crystal & space group & system & method & result \\
\hline
K3La3S3TeSe2 & Cm & - & MS2 & hole mass (harmonic mean over directions) 0.841 m_e \\
rhombohedral LiAgPb2I6 & R3, rhombohedral & at 6 GPa & DFT-r2SCAN & change in volume -16.90 % \\